Compound & Space group & Case & Functional & Remark & Result \\
\hline
baddeleyite-type hafnium(IV) oxide & - & Ti$_{\mathrm{Hf}}$-S$_{\mathrm{O}}$ associate, charge -1, spin 1/2, on the O site with 3 Hf at a mean 2.08 Å, about C1 symmetry, nucleus: O with 1 Ti at 1.91 Å and 2 Hf at 2.03 to 2.12 Å, 1.91 Å from the atom with the most spin & r2SCAN on HSE06 geometries & - & quadrupole coupling eQVzz/h of ¹⁷O -0.76 MHz; net spin on the atom (in its Voronoi cell) -0.005 electrons \\
beta-trisilicon tetranitride & - & O$_{\mathrm{N}}$-Ge$_{\mathrm{Si}}$ associate, lowest formation energy configuration for each q & r2SCAN & not checked against measurements & lowest principal value of the elastic dipole (positive if it expands the crystal) (charge +1, Fermi level at the valence band top) 3.7 eV; middle principal value of the elastic dipole (positive if it expands the crystal) (charge +1, Fermi level at the valence band top) 5.1 eV; highest principal value of the elastic dipole (positive if it expands the crystal) (charge +1, Fermi level at the valence band top) 5.2 eV \\
freestanding Hf$_{0.5}$Zr$_{0.5}$O$_2$ membrane with (001) faces and 6 cation layers, derived from the polar oIII polymorph (Pca2_1) & - & polarization along c, alternating Hf and Zr planes, 1×2 surface cell, 2 × (OH⁻ on +P, H⁺ on −P), 1 Zn on Hf sites and 1 O vacancy per 53 Å² cell, dopants in the surface cation layer on the −P side & PBEsol on r2SCAN+rVV10 geometries & not checked against measurements; includes a lasting rearrangement of the host & solution energy (taking up wurtzite ZnO and giving off monoclinic HfO2) -0.170 eV per Zn \\
Cu(111) (clean surface) & - & N atom (bonded to H and 2 C, and to Cu of the surface) of intact adsorbed HNEtMe, adsorbed at a surface density of 1.14 × 10¹⁴ per cm² & r2SCAN ΔSCF on r2SCAN+rVV10 geometries & its lab check passed, but had no case like this & core-level N 1s binding energy (from the Fermi level, calibrated to one measured line) 399.66 eV \\
an extra Bi atom in amorphous Cu50Ta50 & - & relaxed from the largest voids, mean over sites & r2SCAN & not checked against measurements; a learned potential made the glass; other atoms move most in some hops & solution energy at the easiest hop's saddle (against bulk Bi) 2.79 eV \\
bare InP(110) & - & reaction AlMe3 → AlMe2* + Me* (dissociative adsorption), 1.47 nm² cell & transition-state theory on ωB97M-V//r2SCAN+rVV10 & r2SCAN+rVV10 missed its lab check on barriers & log10 of the rate constant of crossing the barrier in s⁻¹ (from the adsorbed state, 100 °C) 8.5; log10 of the rate constant of crossing the barrier in s⁻¹ (from the adsorbed state, 200 °C) 9.5; log10 of the rate constant of crossing the barrier in s⁻¹ (from the adsorbed state, 300 °C) 10.2; log10 of the rate constant of crossing the barrier in s⁻¹ (from the adsorbed state, 400 °C) 10.6 \\
B diffusion along the coincidence interface of Ru(0001) with Ti-terminated TiN(111) & - & 16:13 lattice match, 13.9° rotation, strains of 0.3% and 0.3% in TiN & r2SCAN & this method missed its lab check; an idealized interface & segregation energy from its most stable site in bulk Ru (negative if bound) -1.11 eV \\
gaseous PhPO3H2 & - & name: phenylphosphonic acid & binary-encounter-Bethe (BEB) theory on G0W0 levels//ωB97X-D3(BJ) & not checked against measurements & total electron-impact ionization cross section at 70 eV 21.5 Å²; total electron-impact ionization cross section at 100 eV 21.3 Å²; total electron-impact ionization cross section at 200 eV 17.4 Å²; total electron-impact ionization cross section at 500 eV 10.4 Å²; total electron-impact ionization cross section at 1000 eV 6.35 Å² \\
zinc-blende gallium monophosphide & F-43m & Zn$_{\mathrm{Ga}}$-Te$_{\mathrm{P}}$ associate, lowest formation energy configuration for each q & HSE06 & not checked against measurements & relaxation volume (charge 0) 14.4 Å³; slope of the formation energy with tensile biaxial strain in the (001) plane (charge 0) -90 meV/%; slope of the formation energy with tensile strain under uniaxial stress along [110] (charge 0, minimum over orientations) -47 meV/%; slope of the formation energy with tensile strain under uniaxial stress along [110] (charge 0, maximum over orientations) -41 meV/% \\
first intermediate in the aqueous oxidation of the Si-Ge bond of SiH2(OH)-GeH3 (a cluster model of SiGe) by H2O2 with F⁻ & - & 3 further explicit waters, etchant at 1 mol/L, its parts already together, multistep oxidation; at this point: adduct & B3LYP-D4/C-PCM & - & Si-Ge distance (bond to the leaving group) 2.413 Å \\
gas-phase addition WO2Cl2 + SiH3N(CH3)2 → WO(N(CH3)2)(SiH3O)Cl2 & - & - & PW6B95-D3(BJ)//ωB97X-D3(BJ) & not checked against measurements & activation enthalpy at 298 K (from separated reactants, singlet path) -19.6 kJ/mol \\
amorphous GaZnO_x (Ga/Zn = 1/1) & - & O atom (bonded to 1 Ga and 2 Zn; 3.07 Å from the defect) at an O vacancy (charge 0; the missing O was bonded to 2 Ga and 1 Zn; nearest metals Ga at 1.4 Å, Zn at 1.9 Å, Ga at 2.0 Å, Ga at 3.3 Å and Ga at 3.4 Å) & r2SCAN & such values missed their lab check; a learned potential made the glass & quadrupole coupling C_Q of ¹⁷O 4.68 MHz; field-gradient asymmetry η 0.81 \\